Computed values

With r2SCAN+rVV10, we obtain for one HF molecule on suspended graphene containing a single-ring six-atom hole (dissociated and chemisorbed) (remark: one such state, which may not be the lowest) a largest sheet-atom displacement of 0.19 Å, a M_tot (spin) of 0.00 μ_B, a largest absolute site moment pointing against the main moment, in its PAW sphere of 0.58 μ_B and a largest absolute atomic moment inside the PAW augmentation sphere of 0.59 μ_B.